{"compound": "Li2HfWO6", "space_group": "R3", "system": "-3% uniaxial strain along [0001]", "method": "PW91", "remark": "doubtful", "hole mass (harmonic mean over directions) [m_e]": 2.829}
{"compound": "ordered Cd0.5Zn0.5Te", "space_group": "P3m1", "system": "+0.8% uniaxial strain along [1-100]", "method": "GLLB-SC", "hole mass (harmonic mean over directions) [m_e]": 0.240}
{"compound": "HfSiO4", "space_group": "P-6m2", "system": "-3% biaxial strain in the (0001) plane", "method": "DFT (PBEsol)", "hole mass (harmonic mean over directions) [m_e]": 1.821, "energy relative to the unstrained cell [meV/atom]": 17.82, "mean in-plane stress, positive in tension [GPa]": -3.944}
{"compound": "LaLuAl2O6", "space_group": "I-42m", "method": "DFT (PBEsol)", "hole mass (harmonic mean over directions) [m_e]": 0.992}
{"compound": "BeF2", "space_group": "P6_222", "method": "PBEsol+D3", "remark": "doubtful", "hole mass (harmonic mean over directions) [m_e]": 5.044}
{"compound": "ordered WS0.75Se1.25", "space_group": "P3m1", "system": "+2.25% uniaxial strain along [0001], other dimensions held", "method": "GFN1-xTB (tight binding)", "remark": "doubtful: it relaxed to a cell whose proportions differ from the given one's by over 8%", "hole mass (harmonic mean over directions) [m_e]": 0.851, "energy relative to the unstrained cell [meV/atom]": 2.018, "uniaxial stress, positive in tension [GPa]": 1.482}
{"compound": "ScGaO3", "space_group": "Cm", "method": "DFT (PBE)", "remark": "doubtful", "hole mass (harmonic mean over directions) [m_e]": 2.307}
{"compound": "cubic AlF3", "system": "+2% biaxial strain in the (001) plane", "method": "WC", "remark": "doubtful", "hole mass (harmonic mean over directions) [m_e]": 2.342}
{"compound": "Rb2AgI3", "space_group": "P-3m1", "method": "DFT (r2SCAN)", "remark": "doubtful", "hole mass (harmonic mean over directions) [m_e]": 2.031}
{"compound": "BaHfO2S", "space_group": "P4/mmm", "method": "DFT (r2SCAN)", "remark": "doubtful", "hole mass (harmonic mean over directions) [m_e]": 1.598}
{"compound": "ordered GaP0.75As0.25", "space_group": "P-4m2", "method": "DFT (PBE)", "hole mass (harmonic mean over directions) [m_e]": 0.164}
{"compound": "ordered Ge0.125Si0.875C", "space_group": "P3m1", "method": "DFT (PBE)", "hole mass (harmonic mean over directions) [m_e]": 0.616}
{"compound": "ordered Sn0.5Ge0.5S0.25Se0.75", "space_group": "Pm", "method": "rev-vdW-DF2", "hole mass (harmonic mean over directions) [m_e]": 0.239}
{"compound": "HfZr2O6", "space_group": "P-3m1", "method": "optB86b-vdW", "hole mass (harmonic mean over directions) [m_e]": 0.721}
{"compound": "BePdF6", "space_group": "R-3", "system": "-3.6% biaxial strain in the (0001) plane", "method": "DFT (PBE)", "hole mass (harmonic mean over directions) [m_e]": 3.354, "energy relative to the unstrained cell [meV/atom]": 9.598, "mean in-plane stress, positive in tension [GPa]": -3.610}
{"compound": "cubic BaCl2", "system": "+0.75% uniaxial strain along [001]", "method": "DFT (r2SCAN)", "remark": "doubtful", "hole mass (harmonic mean over directions) [m_e]": 1.262}
{"compound": "Sc2PbZrO6", "space_group": "Pmn2_1", "system": "+4.5% uniaxial strain along [100]", "method": "DFT (PBE)", "hole mass (harmonic mean over directions) [m_e]": 2.362, "energy relative to the unstrained cell [meV/atom]": 10.73, "uniaxial stress, positive in tension [GPa]": 5.923}
{"compound": "NbNO", "space_group": "I4_1md", "system": "at 4 GPa", "method": "GLLB-SC", "hole mass (harmonic mean over directions) [m_e]": 0.651}
{"compound": "ordered Sc0.25Al0.25Ga0.5N", "space_group": "Pm", "method": "DFT (PBEsol)", "hole mass (harmonic mean over directions) [m_e]": 1.361}
{"compound": "ordered Hf0.25Ti0.25Zr0.5O2", "space_group": "Immm", "system": "on the lattice of HfTiGe2O8", "method": "DFT (PBE)", "hole mass (harmonic mean over directions) [m_e]": 1.978}
{"compound": "ScAlO3", "space_group": "R-3c", "system": "at 15 GPa", "method": "AM05", "remark": "doubtful: the differences between the cells may be largely numerical noise or rounding", "hole mass (harmonic mean over directions) [m_e]": 0.916}
{"compound": "AgTlTeO3", "space_group": "Iba2", "system": "+1.12% shear strain between [100] and [010]", "method": "rev-vdW-DF2", "hole mass (harmonic mean over directions) [m_e]": 4.446, "energy relative to the unstrained cell [meV/atom]": 0.049, "shear stress [GPa]": 0.084}
{"compound": "Cs3CdCl5", "space_group": "I4/mcm", "system": "on the lattice of Cs3ZnCl5", "method": "DFT (PBE)", "remark": "doubtful", "hole mass (harmonic mean over directions) [m_e]": 3.266}
{"compound": "spinel CdAl2O4", "system": "+0.8% uniaxial strain along [001]", "method": "DFT-LDA", "remark": "doubtful", "hole mass (harmonic mean over directions) [m_e]": 0.719}
{"compound": "WSeS", "space_group": "P-3m1", "system": "+2.4% uniaxial strain along [1-100], other dimensions held", "method": "PBE+D3(BJ)", "hole mass (harmonic mean over directions) [m_e]": 0.708, "energy relative to the unstrained cell [meV/atom]": 7.037, "uniaxial stress, positive in tension [GPa]": 5.042}
{"compound": "GeSnO2", "space_group": "P4mm", "method": "LDA+U", "hole mass (harmonic mean over directions) [m_e]": 1.071}
{"compound": "Sr3VMnO8", "space_group": "R3m", "system": "+1% biaxial strain in the (0001) plane", "method": "LDA+U", "hole mass (harmonic mean over directions) [m_e]": 3.334, "largest spin moment on one atom [μB]": 1.891}
{"compound": "Rb2S3", "space_group": "Cmc2_1", "system": "-0.5% biaxial strain in the (100) plane", "method": "DFT (PBE)", "hole mass (harmonic mean over directions) [m_e]": 3.380, "energy relative to the unstrained cell [meV/atom]": 0.121, "mean in-plane stress, positive in tension [GPa]": -0.114}
{"compound": "Li2Sr6SbAsO12", "space_group": "R-3", "system": "-0.8% biaxial strain in the (11-20) plane", "method": "DFT (r2SCAN)", "remark": "doubtful", "hole mass (harmonic mean over directions) [m_e]": 2.067}
{"compound": "10H-ZnS", "system": "-0.8% biaxial strain in the (0001) plane", "observed": "unstrained ZnS (phase not stated): hole mass 0.58 m_e", "method": "DFT (PBE)", "hole mass (harmonic mean over directions) [m_e]": 0.420, "energy relative to the unstrained cell [meV/atom]": 1.397, "mean in-plane stress, positive in tension [GPa]": -1.130}
{"compound": "Ba5P4", "space_group": "Pnma", "system": "-0.8% uniaxial strain along [001]", "method": "DFT (PBE)", "hole mass (harmonic mean over directions) [m_e]": 0.612}
{"compound": "Sr2ZrPbO6", "space_group": "Pmm2", "method": "DFT (PBE)", "hole mass (harmonic mean over directions) [m_e]": 1.881}